[DD-PBE0 on HSE06 geometries] sinoite (Si₂N₂O), phosphorus atom occupying a silicon lattice site neighboring a boron atom occupying a silicon lattice site, charge -1, spin 1/2, about C1 symmetry, nucleus: P with 1 O at 1.65 Å and 3 N at 1.68 to 1.74 Å, part of the defect and with the most spin (remark: this charge is never the stable one; the isotropic part lacks core polarization): ³¹P isotropic hyperfine interaction a_iso = 1614 MHz, ³¹P anisotropic hyperfine coupling constant b (A∥ = a + 2b) = 125 MHz
[HSE06 hybrid DFT] GaP, germanium atom occupying a phosphorus lattice site, charge 0, spin 1/2, about C1 symmetry, nucleus: P with 4 Ga at 2.35 to 2.37 Å, 3.91 Å from the atom with the most spin (remark: sensitive to the k-mesh; the isotropic part lacks core polarization): ³¹P isotropic hyperfine interaction a_iso = 21.6 MHz, ³¹P anisotropic hyperfine coupling constant b (A∥ = a + 2b) = 20.3 MHz
[r2SCAN on HSE06 geometries] zinc-blende InP [F-43m], interstitial H, charge 0, spin 1/2, about C3v symmetry, nucleus: P with 4 In at 2.55 to 2.58 Å, 2.58 Å from the atom with the most spin, mean of 3 alike (remark: this charge is never the stable one; the isotropic part lacks core polarization): ³¹P isotropic hyperfine interaction a_iso = 167 MHz, ³¹P anisotropic hyperfine coupling constant b (A∥ = a + 2b) = 18.5 MHz
[DD-PBE0 on HSE06 geometries] hafnon (HfSiO₄), phosphorus atom occupying a silicon lattice site neighboring a phosphorus atom occupying a silicon lattice site, charge +1, spin 1/2, about C1 symmetry, nucleus: P with 4 O at 1.54 Å, part of the defect, 3.47 Å from the atom with the most spin (remark: this charge is never the stable one; the isotropic part lacks core polarization): ³¹P isotropic hyperfine interaction a_iso = -1.14 MHz, ³¹P anisotropic hyperfine coupling constant b (A∥ = a + 2b) = 0.73 MHz
[HSE06 hybrid DFT] zircon (ZrSiO₄), hydrogen in an interstitial position neighboring a phosphorus atom occupying a silicon lattice site, charge -1, spin 1/2, about C1 symmetry, nucleus: P with 1 H at 1.38 Å and 4 O at 1.58 to 1.71 Å, part of the defect, 3.83 Å from the atom with the most spin (remark: this charge is never the stable one; the isotropic part lacks core polarization): ³¹P isotropic hyperfine interaction a_iso = 1.51 MHz, ³¹P anisotropic hyperfine coupling constant b (A∥ = a + 2b) = 2.24 MHz